crystal	symmetry	case	theory	remark	result
aqueous reaction Si(NH2)F2-NH2 + HF + H3O⁺ (Si–N cleavage, silicon nitride cluster model)	-	3 further explicit waters, etchant at 1 mol/L, its parts already together, associative path	DLPNO-CCSD(T)/CBS//B3LYP-D4 plus ωB97M-V/SMD solvation	this method missed its lab check; the change with temperature is unreliable; ωB97M-V's Si-N barriers are far below those from measured etch rates	log10 of the Eyring rate per bond in s⁻¹ (80 °C, 1 mol/L of preassociated etchant) 1.2
substitutional N on one Si site 2.7 Å below the Si-terminated IrSi(011) surface	-	axes b < a < c, N relaxes off the site	r²SCAN+rVV10 on rescaled rev-vdW-DF2 geometries	the same calculation in rev-vdW-DF2 missed its lab check on pure metals	substitution energy (N taken from gaseous NH3 minus 3/2 H2, Si returned to solid Si) 4.69 eV; segregation energy (from the like site 4.5 Å deep, negative if this site is favored) -0.82 eV
a single Mo adatom on one layer of pseudomorphic Mo on Ru(0001)	-	-	transition-state theory on RPBE with r²SCAN+rVV10's prefactor	not checked against measurements; the added element's arrangement is assumed	rate per path of hopping in the easiest direction (25 °C) 1.3e+07 s⁻¹; rate per path of hopping in the easiest direction (100 °C) 1.5e+08 s⁻¹; rate per path of hopping in the easiest direction (250 °C) 2.5e+09 s⁻¹; rate per path of hopping in the easiest direction (400 °C) 1.2e+10 s⁻¹
tetragonal P4mm PbTiO3(001) ferroelectric capacitor with Pt(001) electrodes under short-circuit boundary conditions	-	9 cation planes thick, ending in PbO, fcc Pt strained to fit the film, abrupt single-domain model	r²SCAN+rVV10	not checked against measurements; the film is so thin that its interfaces distort its middle	out-of-plane zero-field polarization of the structure in the film's middle 85.5 μC/cm²; electric displacement field in the film's middle 84.5 μC/cm²; out-of-plane strain in the film's middle (relative to the bulk at the same in-plane lattice) -0.8 %
α-quartz silicon dioxide	P3221, trigonal	B incorporated on the Si sublattice complexed with B incorporated on the Si sublattice, charge -1, spin 1/2, about C1 symmetry, nucleus: O with 2 B at 1.59 to 1.61 Å, with the most spin	HSE06	-	net p spin on the atom (in its PAW sphere) 0.712 electrons
zirconium trialuminide	Pm-3m, cubic	Al-site vacancy	RPBE	the same calculation in r2SCAN missed its lab check on diffusion in compounds	effective formation energy (stoichiometric crystal at 300 °C) 0.54 eV
the gas-phase dissociative ionization e⁻ + GaH3(CO) → GaH2(CO)⁺ + H + 2 e⁻	-	-	B2GP-PLYP-D3(BJ)//ωB97X-D3(BJ)	not checked against measurements	thermochemical threshold energy at 0 K 9.84 eV
clean a-Al2O3	-	reaction Al(Me2amd)* + H(Me2amd)(g) → Al(Me2amd)2* + H* (on O) (Me2amd = N,N'-dimethylacetamidinate) at a top Al atom (originally bonded to 3 O), 1.11 nm² cell	HSE06-D3(BJ)//r²SCAN+rVV10	not checked against measurements; a state may be metastable; crowded by its periodic images; one patch of a glass that a learned potential made	reaction energy of the ligand's uptake -1.42 eV
4H-SiC(0001), with one H on each top Si atom, after adsorbing 1.0 O per nm²	-	0.98 nm² cell	RPBE//r²SCAN+rVV10	on the hexagonally stacked one of this polytype's two terraces; r2SCAN+rVV10 missed its lab check on level shifts	shift of the vacuum level from the unmodified surface (against the potential deep in the slab) -0.10 eV
gaseous GeH3Br	-	name: bromogermane	CCSD(T)//ωB97X-D3(BJ)	not checked against measurements	adiabatic ionization energy 10.26 eV; adiabatic electron affinity 0.33 eV; anion vertical detachment energy 2.12 eV
the aqueous reaction HF + Si(OH)3(OHf(OH)3) → SiF(OH)3 + Hf(OH)4	-	undissociated molecules at 1 mol/L in pure water, no explicit solvent	ωB97M-V/SMD//B3LYP-D4	checked against only a few measurements; the continuum hydrates HF too weakly	Gibbs energy of reaction at 25 °C -19.0 kJ/mol; electronic energy of reaction -6.5 kJ/mol
one Cl atom on free-standing graphene with a six-atom hole (one ring) whose 6 rim atoms are replaced by N	-	-	transition-state theory on rev-vdW-DF2 on r²SCAN+rVV10 geometries	not checked against measurements; rough, by a factor of ten or more; no tunnelling	log10 of the rate of crossing the barrier through the sheet in s⁻¹ (from where it lands, 25 °C) 1.9; log10 of the rate of crossing the barrier through the sheet in s⁻¹ (from where it lands, 400 °C) 7.5
amorphous MoO3 with an OH density of 4.1 nm⁻², as a model of native Mo oxide	-	reaction O-H* + Ru(tmm)(CO)3 → O-Ru(CO)3(tmm·H)* (Ru(tmm)(CO)3 = tricarbonyl(trimethylenemethane)ruthenium) at a full inhibitor layer of (dimethylamino)trimethylsilane (bound by SiMe3(NMe2) + H* → SiC3H9* + C2H7N; 2.7 per nm²), 1.46 nm² cell	rev-vdW-DF2//r²SCAN+rVV10	not checked against measurements; a higher saddle may lie on the way; a surface atom is drawn up, over an unknown barrier; an unconfirmed saddle; one patch of a glass that a learned potential made	transition-state energy (relative to the separated reactants) 1.23 eV; activation barrier (from the adsorbed state) 1.65 eV; shift of the transition-state energy by the inhibitor (inhibited less uninhibited surface, each at its best site) 1.05 eV
the gas-phase ligand exchange GeH4 + SiH3N(CH3)2 → GeH3N(CH3)2 + SiH4	-	-	r²SCAN-D4//ωB97X-D3(BJ)	not checked against measurements	activation enthalpy at 298 K (from separated reactants, singlet path) 127.8 kJ/mol
TiN(111) with a mixed O/OH termination (O:OH = 2:1) filling all sites of the next N layer	-	Cl atom (bonded to Al; accepting an H bond from O; one of 3 alike) of intact adsorbed AlCl3, coverage 1.08 per nm²	r²SCAN on r²SCAN+rVV10 geometries	an idealized termination	Bader charge of Cl (ground state) -0.77 e; Bader charge of Cl (with the core hole, counting its charge) 0.00 e; adsorbate's gain of Bader electrons with the core hole (which overstates the charge transfer) 0.24
AlN (wurtzite), Ga content 66.7% of cation sites	-	stress-free, one quasi-random Ga32Al16N48 cell	r²SCAN+rVV10	-	effective coordination number of Ga 4.0; mean bond length of Ga 1.943 Å; effective coordination number of Al 4.0; mean bond length of Al 1.892 Å; effective coordination number of N 4.0; mean bond length of N 1.924 Å